First-principles data

DFT-r2SCAN gives Hf6ZrNbN8 (P3m1) a density of states N(E) averaged over approximately E$_F$ ± 0.4 eV of 0.246 states/eV per atom. DFT-HSE06 gives the (110) surface plane of Ca$_5$Ga (P4/mmm) (10.6-Å-thick slab) an electron work function of 2.86 eV. GAM gives the (11$\bar{2}$0) surface plane of BeHfSi (P6$_3$/mmc) (7.4-Å-thick slab) an electron work function of 4.70 eV. MEAM (force field) gives Ti$_5$V$_7$ (P$\bar{3}$m1) (remark: without LO-TO splitting) a highest phonon wavenumber at q = 0 (without LO–TO splitting) of 355 cm^-1. DFT-r2SCAN predicts that Mg$_6$VFeO$_8$ (P4/mmm) (remark: doubtful: the run may have ended in a false, metastable or unconverged electronic or spin state) has a density of states N(E) averaged over approximately E$_F$ ± 0.4 eV of 0.231 states/eV per atom, a spin polarisation in the vicinity of the Fermi level of -17.69 % and a maximum site-projected spin moment of 3.449 μB. PBEsol+DMFT gives 1T-NbS2 (P-3m1) a largest lasting magnetic moment of any d shell in the paramagnetic regime of 0.156 μB, a largest instantaneous d-shell magnetic moment of 1.674 μB and a mass enhancement m*/m of 1.116. DFT-r2SCAN gives Ti$_7$Co$_6$ (R$\bar{3}$m) a density of states N(E) averaged over approximately E$_F$ ± 0.4 eV of 1.032 states/eV per atom. MS-B86bl predicts that CaRuCoSi$_2$ (I$\bar{4}$m2) (remark: doubtful: it includes the strain energy of another functional's geometry) has an E$_f$ of -0.57 eV/atom. DFT-HSE06 gives Ti$_8$C$_3$P$_2$N$_3$ (P$\bar{3}$m1) a C$_{33}$ of 480.6 GPa, a C$_{44}$ of 205.1 GPa and a Poisson's ratio (Voigt–Reuss–Hill average) of 0.217. DFT-r2SCAN predicts that MgCd2STe2 (Immm) has a calculated bandgap energy of 0.00 eV. DFT-PBEsol predicts that Cd at the Sn position (CdSn) in Ti$_6$PtSn$_2$ (P$\bar{6}$2m) (1 out of 6) (remark: doubtful) has a substitution energy of 1.51 eV. DFT-r2SCAN predicts that the (110) surface plane of Co$_2$CuAl$_3$ (P4/mmm) (6.0-Å-thick slab) has an average nearest-neighbor distance of 2.453 Å, a film thickness (nucleus to nucleus) of 4.130 Å and a minimum atomic pair distance r$_{min}$ of 2.412 Å. DFT-r2SCAN predicts that Co$_2$Ni$_3$PtCu$_8$ (C2) has a net magnetic moment μ of 0.35 μB per atom. DFT-PBEsol predicts that V$_2$IrC (R3m) has a V/N of 11.2 Å³ per atom. DFT-r2SCAN predicts that Nb$_2$W$_2$Mo (Fmm2) has a V/N of 16.6 Å³ per atom. DFT-HSE06 gives Hf$_4$Mn$_2$Ir$_4$NiPtAl$_4$ (I$\bar{4}$2m) an E$_f$ of -0.77 eV/atom.